PBE run on TiSi₂O₆ (C2) (remark: doubtful) finished: electron effective mass = 6.11 electron masses
LDA+U run on ordered Ti₀.₅Hf₀.₅SnO₄ (P1̄) finished: electron effective mass = 0.66 electron masses